DFT results

With rev-vdW-DF2//r2SCAN+rVV10, we obtain for the reaction Ru(dmbd)(CO)3 → Ru(dmbd)(CO)3* (between the inhibitors; Ru(dmbd)(CO)3 = tricarbonyl(2,3-dimethylbutadiene)ruthenium) at a full inhibitor layer of butanal (bound by butanal → C4H7O* + ½ H2; 3.8 per nm²), less one molecule per cell, on Ru (0001), bare (1.57 nm² cell) (remark: not checked against measurements; the inhibitors move aside, over an unknown barrier) a ΔE, separated reactants → adsorbed products of -2.50 eV. With optB88-vdW//rev-vdW-DF2, we obtain for the reaction ZnBr* → Zn* + Br* on Mo(110) (remark: this method puts whole depositions too far uphill) a surface reaction energy ΔE, each adsorbate in its own cell of -0.58 eV. Calculations on the reaction [C4H7O2]* + MoO2Cl2 → Cl* + [C4H7O2]MoO2Cl at a full inhibitor layer of butanoic acid (bound by nPrCOOH + OH* → C4H7O2* + H2O; 3.4 per nm²), less one molecule per cell, on amorphous SiO2 with 4.1 OH per nm² (1.45 nm² cell) with optB88-vdW//r2SCAN+rVV10 (remark: not checked against measurements; one patch of a glass that a learned potential made; the separated products may be too high; the slab has a lower form) yield a reaction energy from the separated reactants to the separated products of 0.89 eV.